BaPbO3 in Imma | r²SCAN | elastic stiffness constant C11: 205 GPa | elastic stiffness constant C12: 65.5 GPa | elastic stiffness constant C13: 78.4 GPa | elastic stiffness constant C22: 197 GPa | elastic stiffness constant C23: 79.5 GPa | elastic stiffness constant C33: 208 GPa